Q: What does PBEsol on HSE06 geometries give for Fe on Ga's site next to a vacancy of N in wurtzite GaN in P63mc (charge +2, spin 2, about Cs symmetry, nucleus: Ga with 4 N at 1.94 to 1.97 Å, 3.03 Å from the atom with the most spin, mean of 2 alike)?
A: The quadrupole coupling eQVzz/h of ⁶⁹Ga is 7.22 MHz and the net spin on the atom (in its Voronoi cell) is 0.010 electrons.

Q: What does hybrid DFT (HSE06) give for a defect pair of a substitutional germanium impurity at the gallium site and a gallium vacancy in β-gallium(III) oxide in C2/m, no. 12 (charge -1, spin 1/2, on the Ga site with 4 O at a mean 1.84 Å and the Ga site with 4 O at a mean 1.84 Å, about Cs symmetry, nucleus: Ga with 6 O at 1.91 to 2.05 Å, 2.05 Å from the atom with the most spin, mean of 2 alike) (remark: this charge is never the stable one)?
A: The quadrupole coupling eQVzz/h of ⁶⁹Ga is 11.7 MHz, the field-gradient asymmetry η is 0.48, the net spin on the atom (in its Voronoi cell) is -0.005 electrons, the net s spin on the atom (in its PAW sphere) is -0.005 electrons, the net p spin on the atom (in its PAW sphere) is -0.005 electrons and the net d spin on the atom (in its PAW sphere) is 0.003 electrons.

Task: estimate the DD-PBE0 on HSE06 geometries result for a substitutional silver impurity at the gallium site in monoclinic InGaZnO4 (IGZO) in P2/m, no. 10 (Ga and Zn ordered in rows, charge -1, spin 1/2, about Cs symmetry, nucleus: Ga with 5 O at 1.90 to 1.97 Å, 3.08 Å from the atom with the most spin).
Answer: quadrupole coupling eQVzz/h of ⁶⁹Ga -10.8 MHz and net spin on the atom (in its Voronoi cell) -0.002 electrons